[LAK on r²SCAN geometries] a-InGaZnO4 (cooling rate 3 K/ps), O atom (bonded to 2 Ga and 1 Zn; 3.17 Å from the defect) at an O vacancy (charge 0; the missing O was bonded to 1 In, 1 Ga and 2 Zn; nearest metals Ga at 1.7 Å, Zn at 1.7 Å, In at 2.6 Å, Zn at 2.8 Å and Ga at 3.7 Å) (remark: such values missed their lab check; a learned potential made the glass): ¹⁷O C_Q = 4.34 MHz
[r²SCAN] amorphous mixed oxide of indium, gallium and zinc in the atomic proportions 2:3:1, O atom (bonded to 3 In and 1 Ga; 3.01 Å from the defect) at an O vacancy holding two H (charge +2; as one H on metal and a hydroxyl; the missing O was bonded to 1 In and 2 Ga; nearest metals Ga at 2.0 Å, In at 2.0 Å, Ga at 2.5 Å, Zn at 3.5 Å and Ga at 3.5 Å) (remark: not checked against measurements; a learned potential made the glass; without the cell's charged background, about 0.2 eV higher per unit of positive charge; with the core hole its sign may differ): initial-state contribution to the O 1s binding energy shift from the average over O atoms in the defect-free film = 0.32 eV, O 1s binding energy shift without final-state effects, relative to the same atom in the absence of the defect = -0.01 eV
[r²SCAN+rVV10//rev-vdW-DF2] H loss from adsorbed cyclopentadienyl to give cyclo[CCHCHCHCH]* and H* on Al-terminated Al3Ta(110) (remark: the same calculation in rev-vdW-DF2 missed its lab check): ETS − EIS, with the adsorbed reactant as initial state = 1.54 eV
[harmonic transition-state theory on r²SCAN+rVV10//rev-vdW-DF2] reaction Ru(PhEt)* + O* → Ru* + cyclo[C(CH2CH3)CH(O)CHCHCHCH]* on Ru(10-15), PhEt: ethylbenzene (remark: the same calculation in rev-vdW-DF2 missed its lab check on barriers; the barrier may be too low, as DFT didn't follow the whole path; a much lower path may exist; only an estimate, as no saddle converged): log10 k_fwd (s⁻¹ per site, unit coverages) at 200 °C = -22.5, log10 k_fwd (s⁻¹ per site, unit coverages) at 300 °C = -16.1, log10 k_fwd (s⁻¹ per site, unit coverages) at 400 °C = -11.6, log10 of the reverse rate constant in s⁻¹ at 300 °C, per site at unit coverages = 0.7
[transition-state theory on optB88-vdW//r²SCAN+rVV10] bare C54-TiSi2(001), Mo(CO)6 adsorbed, 1.57 nm² cell (remark: not checked against measurements; includes a rearrangement of the surface; the adsorbed molecule has a nearly broken bond; the slab has a lower form): Ea(molecular desorption, 250 °C) in the Arrhenius rate law = 2.77 eV, log10(k_des/s⁻¹) for molecular desorption at 150 °C = -12.8, log10(k_des/s⁻¹) for molecular desorption at 250 °C = -6.4, log10(k_des/s⁻¹) for molecular desorption at 350 °C = -2.2, log10(k_des/s⁻¹) for molecular desorption at 450 °C = 0.9
[rev-vdW-DF2//PBE0-D3(BJ)] gas-phase reaction AlHI2 → AlHI + I (remark: not checked against measurements): heat of reaction, ΔH, at 298 K = 317.9 kJ/mol
[PBEsol + transition-state theory with r²SCAN vibrations] LuSi in Cmcm, no. 63, stoichiometric composition (remark: the same calculation in r2SCAN missed its lab check on diffusion in compounds; a lower path may exist): Arrhenius activation energy of the b-axis net-transport diffusion coefficient (not the tracer one) of Si at 300 °C = 4.71 eV, log10 D_Si (cm²/s) at 100 °C, ∥ b, net transport, not tracer = -62.9, log10 D_Si (cm²/s) at 300 °C, ∥ b, net transport, not tracer = -40.7, log10 D_Si (cm²/s) at 400 °C, ∥ b, net transport, not tracer = -34.5
[r²SCAN+rVV10] one Zr atom on an ideal, vacancy-free hexagonal bilayer SiO2 film (free-standing) (remark: this method missed its lab check): binding energy at the global-minimum site with respect to the free atom, positive if bound = 1.80 eV, energy at the penetration transition state, referenced to the free atom = 0.52 eV, energy at the most stable site relative to bulk Zr = 4.16 eV, transition-state energy for passing through the sheet, relative to bulk Zr = 6.48 eV